Calculated properties

| Formula | Symmetry | Case | Theory | Remark | Result | experimental value |
|---|---|---|---|---|---|---|
| NaAuSe | P63/mmc | (11-20) surface, 4.4 Å film | revPBE+D3 | - | calculated band gap 0.57 eV | - |
| KO3Br (11-20) | R3m, no. 160 | 14.8-Å-thick slab | WC | doubtful: it includes the strain energy of another functional's geometry | γ_surf 0.14 J/m² | - |
| Sn2GeSeTe2 | P3m1 | Tl substituting for Sn (3-fold site), 1 in 8 | r2SCAN | - | calculated maximum gap around the Fermi energy 0.396 eV; calculated E_LUMO − E_HOMO 0.000 eV | - |
| ZnPtO2 | P4/nmm, no. 129 | atomically thin sheet, 1-layer | LAK | - | calculated band gap 1.19 eV | - |
| AgH | P3m1 | neutral H vacancy, 36-atom cell, H-rich | PBEsol | - | formation enthalpy 0.16 eV | - |
| Ga2TeSe | P3m1 | sheet, 1 layer | PBE+D3(BJ) | - | formation energy -0.35 eV per atom | - |
| ordered In0.8Ga0.2As | R3m, no. 160 | - | SevenNet-l3i5 (machine-learned potential) | - | lowest optical phonon frequency at Γ (imaginary shown as negative) 32.01 cm^-1 | - |
| ilmenite-type NiMnO3 | R-3, no. 148 | neutral O self-interstitial, 40-atom supercell | PBE | - | net spin magnetic moment per cell 8 Bohr magnetons; maximum site-projected spin moment 2.246 Bohr magnetons | - |
| monoclinic HfO2 | P21/c | Ta substituting for Hf, 12.5% Ta | PBE | - | a 5.156 Å; b-axis lattice constant 5.193 Å; unit cell dimension c 5.350 Å; average nearest-neighbor distance at the 7-coordinate dopant site 2.128 Å; atomic volume change ΔΩ/Ω0 -0.695 % | - |
| KPt2S3 | R-3m | - | HSE06@PBE | - | calculated maximum gap around the Fermi energy 2.118 eV; calculated E_LUMO − E_HOMO 2.118 eV | - |
| ordered Sn0.75Ge0.25 | P-4m2, no. 115 | - | GFN1-xTB (tight binding) | - | volume 31.0 Å³ per atom | - |
| HfSSe | P3m1, no. 156 | atomically thin sheet, 3-layer slab | HSE06@PBE | - | ionization potential 6.12 eV | - |
| Ga3P2As (0 1 0) | Imm2, no. 44 | 17.5-Å-thick slab | PBEsol | - | ionization potential 5.09 eV | - |
| ordered YNbN2Se0.5S0.5 | P-6m2, no. 187 | - | PBEsol | - | a 3.654 Å; unit cell dimension c 12.88 Å | - |
| rutile GeO2 (0 0 1) | P4_2/mnm, no. 136 | 8.7-Å-thick slab | PBE | - | calculated band gap 0.42 eV | bulk GeO2 (rutile, P42/mnm): optical gap 5.35 eV (direct-allowed transition) |
| wurtzite SiC | - | -0.75% biaxial strain in the (0001) plane | r2SCAN+D3(BJ) | - | calculated maximum gap around the Fermi energy 2.568 eV; calculated E_LUMO − E_HOMO 2.568 eV | unstrained SiC (2H, P63mc): band gap 3.33 eV (indirect, exciton gap) |
| CoMgGeO4 | Imma, no. 74 | Ga atom occupying a Ge lattice site, 1 of 4 replaced | PBEsol+U | - | calculated E_LUMO − E_HOMO 0.000 eV | - |
| rutile SnO2 | P42/mnm | P substituting for O, under +2% of biaxial strain in the (001) plane, 1 in 16 | LDA | - | calculated E_LUMO − E_HOMO 0.000 eV | - |
| Pd2SiGe | Pmc21 | - | PBE | - | calculated band gap 0.00 eV | - |
| L10-ordered GaMn | - | - | PBEsol | - | volume 12.9 Å³ per atom | - |
| Bi2RuFeO6 | R3 | Ge substituting for Bi (site 2 of 2), 1 in 6 | PBE | not the ground state; doubtful | a 5.636 Å; unit cell dimension c 13.87 Å; average nearest-neighbor distance at the 6-coordinate dopant site 2.345 Å; atomic volume change ΔΩ/Ω0 -0.853 % | - |
| TiSSe | R3m | sheet, 2 layers | PBE+D3(BJ) | - | calculated band gap 0.42 eV | - |
| VTiCN (1 1 0) | P4/mmm, no. 123 | 8.3-Å-thick slab | r2SCAN+rVV10 | - | WF 3.69 eV | - |
| ordered In0.6Al0.4P0.6As0.4 (0 1 0) | Cm, no. 8 | 4.1-Å-thick slab | HSE06@PBE | - | calculated band gap 2.51 eV | - |
| ordered Ga0.5In1.5O3 | R3, no. 146 | Zr atom occupying an In lattice site (site 2 of 3), 1 of 12 replaced | PET-OMat-S (machine-learned potential) | - | ΔE_sub -4.69 eV | - |
| CoCu | R-3m | (11-20) surface, 5.0 Å film | PBE+rVV10L | - | magnetic moment per atom 0.88 μB per atom | - |
| Ta2AgLiO6 | R3, no. 146 | neutral vacancy on the Ta sublattice (site 2 of 2), 40-atom supercell, elemental reference states | MS2 | doubtful: it includes the strain energy of another functional's geometry | formation enthalpy 12.82 eV | - |
| Al5NiW2 | P4/mmm, no. 123 | - | PBEsol | - | a 3.742 Å; unit cell dimension c 8.158 Å | - |
| ordered PbS0.25Se0.75 | P4/mmm, no. 123 | As atom occupying a S lattice site, 1 of 4 replaced | r2SCAN | - | calculated maximum gap around the Fermi energy 0.368 eV; calculated E_LUMO − E_HOMO 0.000 eV | - |
| Mg3ZnN | R-3m | - | PBE | - | electronic density of states near the Fermi level (within about 0.4 eV) 0.315 states/eV per atom | - |
| ordered In0.5Al0.25Ga0.25Se0.5Te0.5 | - | atomically thin sheet | WC | doubtful: it includes the strain energy of another functional's geometry | mixing enthalpy ΔH_mix with respect to InGaSeTe and InAlSeTe in the same 2D structure -2.693 meV per atom | - |
| ordered Ge1.5Si1.5N4 | P-6, no. 174 | neutral vacancy on the N sublattice (next to 3 Ge), 28-atom supercell | PBE+D3(BJ) | - | net spin magnetic moment per cell 1 Bohr magnetons; maximum site-projected spin moment 0.176 Bohr magnetons | - |